DFT results

Ir(OH)2(H2O)4²⁺ (aq), S = 1/2 state in an octahedral environment / ωB97M-V/SMD//B3LYP-D4 with no outer waters / lowest Wiberg index between iridium and a hydroxo ligand 0.81 / max Wiberg BO for Ir–hydroxo bonds 0.82 / smallest Wiberg bond order among the Ir–OH2 bonds 0.31 / largest Ir–water Wiberg bond order 0.39